Crystal & Space group & Method & Average volume per atom [Å^3/atom] \\
\hline
Hf24MnSi15 & Imm2 & DFT-PBEsol & 18 \\